At the r²SCAN level, In1 La2 N1 [Cmcm] shows a minimum La–N interatomic distance of 2.55 angstrom and a minimum In–In interatomic distance of 3.08 angstrom. According to r2SCAN+rVV10, C12H14N2O6P2Zn [P-1] has a minimum H–O interatomic distance of 1.00 angstrom, a minimum H–C interatomic distance of 1.08 angstrom, a minimum N–C interatomic distance of 1.33 angstrom, a minimum P–O interatomic distance of 1.50 angstrom and a minimum Zn–O interatomic distance of 1.97 angstrom. According to r²SCAN, Sb1 Ti6 Zn1 [Pm-3] has a minimum Ti–Ti interatomic distance of 2.51 angstrom, a minimum Ti–Zn interatomic distance of 2.86 angstrom and a minimum Ti–Sb interatomic distance of 2.89 angstrom. At the r2SCAN+U level, Ni2V3W(PO4)6 [P1] shows a minimum P–O interatomic distance of 1.49 angstrom, a minimum W–O interatomic distance of 1.91 angstrom, a minimum V–O interatomic distance of 1.92 angstrom and a minimum Ni–O interatomic distance of 2.08 angstrom.